At the r2SCAN+rVV10 level, tetragonal Hf₂CoGe₂ (100) (P4/mbm, #127) (t_film = 9.3 Å) shows a computed energy gap of 0.00 eV.